DFT results

Compound, Symmetry, System, Method, Remark, Result
MgCd4Te5, R3m, holes, r2SCAN + SOC, -, thermoelectric power at 600 K and a carrier density of 1e+18 cm⁻³ 540 uV/K; thermoelectric power at 600 K and a carrier density of 1e+19 cm⁻³ 344 uV/K; thermoelectric power at 600 K and a carrier density of 1e+20 cm⁻³ 168 uV/K; thermoelectric power at 600 K and a carrier density of 1e+21 cm⁻³ 63 uV/K
LiTbO2, Pnma, holes, r2SCAN + SOC, "The holes are so heavy that they may hop rather than move in bands, which the calculation assumes", thermoelectric power at 600 K and a carrier density of 1e+18 cm⁻³ 862 uV/K; thermoelectric power at 600 K and a carrier density of 1e+19 cm⁻³ 663 uV/K; thermoelectric power at 600 K and a carrier density of 1e+20 cm⁻³ 465 uV/K; thermoelectric power at 600 K and a carrier density of 1e+21 cm⁻³ 267 uV/K
HfAu2Te3, C2/m, electrons as charge carriers, HSE06 + SOC, -, thermoelectric power at 600 K and a carrier density of 1e+18 cm⁻³ -643 uV/K; thermoelectric power at 600 K and a carrier density of 1e+19 cm⁻³ -465 uV/K; thermoelectric power at 600 K and a carrier density of 1e+20 cm⁻³ -271 uV/K; thermoelectric power at 600 K and a carrier density of 1e+21 cm⁻³ -91 uV/K
AlAgTeSe, I212121, holes in the valence band, HSE06 + SOC, -, thermoelectric power at 600 K and a carrier density of 1e+18 cm⁻³ 637 uV/K; thermoelectric power at 600 K and a carrier density of 1e+19 cm⁻³ 441 uV/K; thermoelectric power at 600 K and a carrier density of 1e+20 cm⁻³ 262 uV/K; thermoelectric power at 600 K and a carrier density of 1e+21 cm⁻³ 126 uV/K
cubic nickel diphosphide, -, electrons as charge carriers, r2SCAN + SOC, "The undoped crystal's own electrons and holes change the coefficient by 10 μV/K or more up to 10²⁰ per cm³ at 300 K, up to 10²¹ at 600 K and up to 10²¹ at 900 K, and the second set's often at heavier doping and lower temperature too. Those values, of which some even have their sign reversed, hang on the overlap, and on giving electrons and holes the same relaxation time. r2SCAN can close a real gap. HSE06 gives these bands no gap", thermoelectric power at 600 K and a carrier density of 1e+18 cm⁻³ 100 uV/K; thermoelectric power at 600 K and a carrier density of 1e+19 cm⁻³ 98 uV/K; thermoelectric power at 600 K and a carrier density of 1e+20 cm⁻³ 72 uV/K; thermoelectric power at 600 K and a carrier density of 1e+21 cm⁻³ -91 uV/K
PbCuTm, P63mc, holes in the valence band, HSE06, -, thermoelectric power at 600 K and a carrier density of 1e+18 cm⁻³ -19 uV/K; thermoelectric power at 600 K and a carrier density of 1e+19 cm⁻³ -19 uV/K; thermoelectric power at 600 K and a carrier density of 1e+20 cm⁻³ -19 uV/K; thermoelectric power at 600 K and a carrier density of 1e+21 cm⁻³ 0 uV/K
perovskite GaYO3, -, electrons as charge carriers, HSE06 + SOC, -, thermoelectric power at 600 K and a carrier density of 1e+18 cm⁻³ -480 uV/K; thermoelectric power at 600 K and a carrier density of 1e+19 cm⁻³ -285 uV/K; thermoelectric power at 600 K and a carrier density of 1e+20 cm⁻³ -115 uV/K
K2Cd2O3, P21/c, electrons, HSE06 + SOC, -, thermoelectric power at 600 K and a carrier density of 1e+18 cm⁻³ -424 uV/K; thermoelectric power at 600 K and a carrier density of 1e+19 cm⁻³ -233 uV/K; thermoelectric power at 600 K and a carrier density of 1e+20 cm⁻³ -82 uV/K
MgZnO2, P3m1, electrons, HSE06 + SOC, -, thermoelectric power at 600 K and a carrier density of 1e+18 cm⁻³ -432 uV/K; thermoelectric power at 600 K and a carrier density of 1e+19 cm⁻³ -239 uV/K; thermoelectric power at 600 K and a carrier density of 1e+20 cm⁻³ -85 uV/K
In4Se3 (tetraindium triselenide), Pnnm, electrons as charge carriers, HSE06 + SOC, -, thermoelectric power at 600 K and a carrier density of 1e+18 cm⁻³ -372 uV/K; thermoelectric power at 600 K and a carrier density of 1e+19 cm⁻³ -189 uV/K; thermoelectric power at 600 K and a carrier density of 1e+20 cm⁻³ -90 uV/K
La2Mo2O9 (lanthanum dimolybdate), P1, holes in the valence band, HSE06 + SOC, -, thermoelectric power at 600 K and a carrier density of 1e+18 cm⁻³ 728 uV/K; thermoelectric power at 600 K and a carrier density of 1e+19 cm⁻³ 530 uV/K; thermoelectric power at 600 K and a carrier density of 1e+20 cm⁻³ 330 uV/K; thermoelectric power at 600 K and a carrier density of 1e+21 cm⁻³ 127 uV/K
tetragonal caesium azide, I4/mcm, electrons as charge carriers, HSE06 + SOC, -, thermoelectric power at 600 K and a carrier density of 1e+18 cm⁻³ -699 uV/K; thermoelectric power at 600 K and a carrier density of 1e+19 cm⁻³ -501 uV/K; thermoelectric power at 600 K and a carrier density of 1e+20 cm⁻³ -306 uV/K; thermoelectric power at 600 K and a carrier density of 1e+21 cm⁻³ -128 uV/K
ordered Mg0.5Zn0.5Se, P3m1, electrons as charge carriers, r2SCAN + SOC, -, thermoelectric power at 600 K and a carrier density of 1e+18 cm⁻³ -355 uV/K; thermoelectric power at 600 K and a carrier density of 1e+19 cm⁻³ -171 uV/K; thermoelectric power at 600 K and a carrier density of 1e+20 cm⁻³ -53 uV/K
SrV2O6 (strontium metavanadate), Pnma, electrons as charge carriers, r2SCAN + SOC, "The electrons are so heavy that they may hop rather than move in bands, which the calculation assumes", thermoelectric power at 600 K and a carrier density of 1e+18 cm⁻³ -875 uV/K; thermoelectric power at 600 K and a carrier density of 1e+19 cm⁻³ -677 uV/K; thermoelectric power at 600 K and a carrier density of 1e+20 cm⁻³ -478 uV/K; thermoelectric power at 600 K and a carrier density of 1e+21 cm⁻³ -279 uV/K
La2MoO6, I41/acd, electrons, r2SCAN + SOC, -, thermoelectric power at 600 K and a carrier density of 1e+18 cm⁻³ -731 uV/K; thermoelectric power at 600 K and a carrier density of 1e+19 cm⁻³ -533 uV/K; thermoelectric power at 600 K and a carrier density of 1e+20 cm⁻³ -335 uV/K; thermoelectric power at 600 K and a carrier density of 1e+21 cm⁻³ -147 uV/K
MgCaS2, R-3m, electrons as charge carriers, HSE06 + SOC, -, thermoelectric power at 600 K and a carrier density of 1e+18 cm⁻³ -591 uV/K; thermoelectric power at 600 K and a carrier density of 1e+19 cm⁻³ -393 uV/K; thermoelectric power at 600 K and a carrier density of 1e+20 cm⁻³ -204 uV/K; thermoelectric power at 600 K and a carrier density of 1e+21 cm⁻³ -65 uV/K
cubic double perovskite GaSr2SbO6, -, electrons as charge carriers, r2SCAN + SOC, -, thermoelectric power at 600 K and a carrier density of 1e+18 cm⁻³ -396 uV/K; thermoelectric power at 600 K and a carrier density of 1e+19 cm⁻³ -206 uV/K; thermoelectric power at 600 K and a carrier density of 1e+20 cm⁻³ -67 uV/K
CuAg3S2, I41/a, electrons as charge carriers, HSE06 + SOC, -, thermoelectric power at 600 K and a carrier density of 1e+18 cm⁻³ -553 uV/K; thermoelectric power at 600 K and a carrier density of 1e+19 cm⁻³ -360 uV/K; thermoelectric power at 600 K and a carrier density of 1e+20 cm⁻³ -193 uV/K; thermoelectric power at 600 K and a carrier density of 1e+21 cm⁻³ -59 uV/K
ordered HfSe1.5S0.5, P-3m1, holes in the valence band, r2SCAN + SOC, "The undoped crystal's own electrons and holes change the coefficient by 10 μV/K or more up to 10¹⁹ per cm³ at 900 K, and the second set's often at heavier doping and lower temperature too. Those values hang on the gap, and on giving electrons and holes the same relaxation time. r2SCAN usually makes a gap too narrow. HSE06 gives these bands a gap of 1.05 eV", thermoelectric power at 600 K and a carrier density of 1e+18 cm⁻³ 584 uV/K; thermoelectric power at 600 K and a carrier density of 1e+19 cm⁻³ 397 uV/K; thermoelectric power at 600 K and a carrier density of 1e+20 cm⁻³ 212 uV/K; thermoelectric power at 600 K and a carrier density of 1e+21 cm⁻³ 69 uV/K
scheelite-type samarium(III) arsenate, -, holes in the valence band, HSE06, -, thermoelectric power at 600 K and a carrier density of 1e+18 cm⁻³ 832 uV/K; thermoelectric power at 600 K and a carrier density of 1e+19 cm⁻³ 634 uV/K; thermoelectric power at 600 K and a carrier density of 1e+20 cm⁻³ 436 uV/K; thermoelectric power at 600 K and a carrier density of 1e+21 cm⁻³ 241 uV/K
TiGeO4, Cmmm, electrons as charge carriers, r2SCAN + SOC, -, thermoelectric power at 600 K and a carrier density of 1e+18 cm⁻³ -544 uV/K; thermoelectric power at 600 K and a carrier density of 1e+19 cm⁻³ -348 uV/K; thermoelectric power at 600 K and a carrier density of 1e+20 cm⁻³ -169 uV/K; thermoelectric power at 600 K and a carrier density of 1e+21 cm⁻³ -71 uV/K
tetradymite-type Sb2Te2Se, -, electrons as charge carriers, HSE06 + SOC, -, thermoelectric power at 600 K and a carrier density of 1e+18 cm⁻³ -117 uV/K; thermoelectric power at 600 K and a carrier density of 1e+19 cm⁻³ -164 uV/K; thermoelectric power at 600 K and a carrier density of 1e+20 cm⁻³ -95 uV/K
Ba4KSb3O, I4/mcm, electrons as charge carriers, r2SCAN + SOC, "The undoped crystal's own electrons and holes change the coefficient by 10 μV/K or more up to 10¹⁸ per cm³ at 900 K, and the second set's often at heavier doping and lower temperature too. Those values hang on the gap, and on giving electrons and holes the same relaxation time. r2SCAN usually makes a gap too narrow. HSE06 gives these bands a gap of 1.59 eV", thermoelectric power at 600 K and a carrier density of 1e+18 cm⁻³ -740 uV/K; thermoelectric power at 600 K and a carrier density of 1e+19 cm⁻³ -541 uV/K; thermoelectric power at 600 K and a carrier density of 1e+20 cm⁻³ -342 uV/K; thermoelectric power at 600 K and a carrier density of 1e+21 cm⁻³ -134 uV/K
AgCuAl2O4, P-6m2, electrons, HSE06 + SOC, -, thermoelectric power at 600 K and a carrier density of 1e+18 cm⁻³ -579 uV/K; thermoelectric power at 600 K and a carrier density of 1e+19 cm⁻³ -382 uV/K; thermoelectric power at 600 K and a carrier density of 1e+20 cm⁻³ -193 uV/K; thermoelectric power at 600 K and a carrier density of 1e+21 cm⁻³ -45 uV/K